Calculated properties

When YNbO2(SeO3)2 (P2_1/c) is calculated with HSE06, the cell volume per atom is 17.4 Å3/atom.
When magnesium dititanate (MgTi2O5) (C2/c) is calculated with r2SCAN+U, the κ_L along a at 600 K (BTE, r2SCAN+U) is 4.12 W/(m K), the b-axis lattice thermal conductivity κ_l at T = 600 K from Boltzmann transport theory at the r²SCAN+U level is 3.91 W/(m K), the phonon thermal conductivity in the c direction at 600 K from the BTE with r2SCAN+U force constants is 4.69 W/(m K), the r2SCAN+U Boltzmann-transport lattice thermal conductivity κ_l along the highest-κ direction at 600 K is 4.69 W/(m K), the mean free path at which the normalized cumulative κ_ph reaches 0.5 at 600 K in r²SCAN+U BTE calculations is 13.5 nm and the orientation-averaged κ_ph at 600 K with all elements monoisotopic (Boltzmann transport, r2SCAN with a Hubbard U correction) is 4.22 W/(m K).
We ran HSE06 on Cr5(PO4)4 (P-1) (remark: without scattering by spins) and found that its 300 K lattice thermal conductivity (LTC) along a from the Peierls–Boltzmann equation using HSE06 is 4.17 W/(m K), its κ_ph,b (300 K, HSE06 BTE) is 4.29 W/(m K), its lattice part of the thermal conductivity parallel to c at room temperature (Boltzmann transport theory, HSE06 hybrid DFT) is 3.52 W/(m K), its isotropic average of κ_l at room temperature in the absence of isotopic disorder (HSE06 Boltzmann transport calculation) is 4.10 W/(m K) and its highest principal lattice thermal conductivity at room temperature from the Peierls–Boltzmann equation with the HSE06 hybrid functional is 4.71 W/(m K).
We ran r2SCAN on K3Tl(TeO3)2 (P-3) and found that its bulk modulus B_0 is 27 GPa.
We ran r2SCAN on the barium palladium platinum phosphide Ba4Pd5PtP6 (Immm) and found that its formation energy is -0.95 eV/atom.
We ran r2SCAN on the Li-Ti-Pt compound LiTiPt2 (I4/mmm) and found that its √⟨v_F²⟩ is 5.82 10⁵ m/s, its a-axis plasma energy ħω_p is 2.28 eV, its ω_p,b is 2.28 eV and its c-axis plasma energy ħω_p is 7.35 eV.
When chromium gallium carbide MAX phase (P6_3/mmc) is calculated with PBEsol (remark: the magnetic order is undecided), the net magnetic moment μ is 0.00 Bohr magnetons per atom.
When the titanium tin oxide TiSn9O20 (C2/m) is calculated with strained cells' levels (r2SCAN, without spin-orbit coupling), the valence-band deformation potential is 1.5 eV.
We ran r2SCAN, harmonic on the hafnium silicide Hf5Si4 (P4_12_12) and found that its r²SCAN maximum phonon frequency ω_max is 414 cm⁻¹, its lowest r2SCAN vibrational frequency among modes that double the unit cell (negative for an imaginary mode) is 36 cm⁻¹, its upper edge divided by lower edge of the lowest-frequency gap in the r2SCAN phonon spectrum (set to 1 without a gap) is 1.38 and its volumetric lattice heat capacity C_V/V at 298 K from r2SCAN harmonic phonons is 2.109 MJ/(m³·K).
We ran r2SCAN on potassium strontium carbonate fluoride (KSr(CO3)F) (P-6m2) and found that its formation energy is -2.60 eV/atom.
When the neodymium molybdenum sulfide NdMo6S8 (R-3) is calculated with r2SCAN+rVV10, the density ρ is 5.91 g/cm³, the energy relative to competing phases is -46 meV atom⁻¹ and the total DOS at the Fermi energy is 0.38 per eV per atom.
When orthorhombic BaCu2Se2 is calculated with r2SCAN+rVV10, the density ρ is 6.59 g/cm³, the energy relative to competing phases is -6 meV atom⁻¹ and the cohesive energy is 4.24 eV/atom.
We ran Boltzmann equation in the hybrid HSE06 on zinc telluride (ZnTe) (temperature: 300) and found that its κ_l,avg (HSE06, T = 300 K) is 17.32 W/(m K), its lattice contribution to the thermal conductivity at room temperature, minimized over direction (Boltzmann equation, HSE06 hybrid functional) is 17.32 W/(m K), its κ_ph anisotropy ratio (max/min, 300 K, HSE06-BTE) is 1.00, its average phonon linewidth-to-frequency ratio at room temperature from the Boltzmann transport equation with HSE06 is 0.99 % and its HSE06 BTE fraction of phonon thermal conductivity arising from intermode tunneling at room temperature is 0.68 %. As measured, it has a thermal conductivity of 0.18 W/(cm K) (300 K, lattice part).
When the (121) face of iron aluminum boride Fe6AlB2 (Immm) is calculated with r2SCAN, the surface energy σ is 2.36 J m-2.
When the Zr-Rh-Al compound Zr2RhAl3 (R-3m) is calculated with r2SCAN, the density ρ is 5.94 g/cm³, the energy relative to competing phases is 7 meV atom⁻¹, the cohesive energy is 5.39 eV/atom and the total DOS at the Fermi energy is 0.67 per eV per atom.
When the bismuth phosphide BiP5 (P2_1) (temperature: 300) is calculated with HSE06, the highest principal lattice thermal conductivity at room temperature from the Peierls–Boltzmann equation with the HSE06 hybrid functional is 4.10 W/(m K), the isotropic average of κ_l at room temperature in the absence of isotopic disorder (HSE06 Boltzmann transport calculation) is 3.00 W/(m K), the relative contribution of four-phonon processes to the scattering of heat-carrying modes at room temperature, from the Boltzmann transport equation with HSE06 is 8.0 %, the MFP below which phonons contribute 50% of κ_lat at room temperature (HSE06, BTE) is 45.9 nm, the 300 K lattice thermal conductivity (LTC) along a from the Peierls–Boltzmann equation using HSE06 is 2.09 W/(m K) and the κ_ph,b (300 K, HSE06 BTE) is 4.10 W/(m K).